First-principles data

According to PET-OMat-S (machine-learned potential), cubic Fe3In intermetallic (Pm-3m) (on the lattice of Pt3In) has a lowest optical phonon at the zone centre (negative if imaginary) of 57.35 cm⁻¹.
At the SevenNet-0 (machine-learned potential) level, Ga4Al2P3Sb3 (P-4m2) (+1.2% uniaxial strain along [110]) shows an energy relative to the unstrained cell of 0.473 meV/atom and a uniaxial stress, positive in tension of 0.522 GPa.
According to DFT-PBEsol, orthorhombic niobium vanadium nitride (NbVN2) (Pmm2) (-0.5% uniaxial strain along [100]) has a lattice constant a of 2.828 Å, a lattice constant b of 5.494 Å, a lattice constant c of 9.821 Å, a density of 7.481 g/cm³, a mean distance to the nearest neighbour of 2.100 Å and a shortest distance from Nb to its first shell of neighbours of 2.135 Å.
At the DFT-PBE level, cubic zirconium cobalt boride (Zr4Co2B) (Fd-3m) shows an energy of formation of -0.25 eV/atom.
According to SevenNet-0 (machine-learned potential), rhombohedral calcium magnesium platinum oxide (CaMgPt3O8) (R3m) has a shear modulus (Hill average) of 32.59 GPa, a Young's modulus (Hill average) of 89.46 GPa, an elastic constant C11 of 204.1 GPa, an elastic constant C12 of 118.0 GPa, an elastic constant C13 of 74.67 GPa and an elastic constant C33 of 144.6 GPa.
At the rev-vdW-DF2 level, orthorhombic ordered Sn0.5Ge0.5Se (Cmc21) (remark: doubtful: the gap is so narrow that the bands may be inverted) shows a hole mass (harmonic mean over directions) of 0.296 m_e.
At the DFT-PBEsol level, CuAu-ordered AgInSe2 shows a bulk modulus of 55 GPa. Experimentally, AgInSe2 (chalcopyrite, I-42d) has a bulk modulus of 42 GPa.
According to MACE-MPA-0 (machine-learned potential), orthorhombic MnFe2Ni9 intermetallic (Cmmm) has a shear modulus (Hill average) of 101.0 GPa, a Young's modulus (Hill average) of 259.9 GPa, a Poisson's ratio (Hill average) of 0.287, a longitudinal speed of sound in a polycrystal of 6.290 km/s, a transverse speed of sound in a polycrystal of 3.437 km/s and an elastic Debye temperature of 509.3 K.
At the WC level, cubic sodium scandium fluoride (Na3ScF6) (Fm-3m) (remark: doubtful) shows a hole mass (harmonic mean over directions) of 3.617 m_e.
At the DFT-PBEsol level, tetragonal yttrium scandium indium nitride (YScInN3) (I4mm) (+2% biaxial strain in the (100) plane) shows a volume of 13.1 Å³/atom.
According to PBE0, rhombohedral scandium copper selenide (ScCu3Se3) (R-3) (+3% biaxial strain in the (0001) plane, other dimensions held) has a calculated smallest direct gap of 2.671 eV.
At the DFT-PBE level, rhombohedral zinc nickel oxide (ZnNi3O4) (R-3m) shows a largest spin moment on one atom of 1.326 μB.
At the PET-OMat-S (machine-learned potential) level, Hf3SiNb2N6 (P-3m1) (+1% uniaxial strain along [11-20]) shows a volume of 11.0 Å³/atom.
At the DFT-PBE level, HfPdTe4 (P2/m) shows a density of states within about 0.2 eV of the Fermi level of 0.517 states/eV per atom.
At the DFT-PBEsol level, tetragonal CoCu3 intermetallic (P4/mmm) shows a net moment of 0.41 μB/atom.
According to rev-vdW-DF2, tetragonal tantalum vanadium silicide (TaV4Si3) (I4/mcm) has a volume of 13.7 Å³/atom.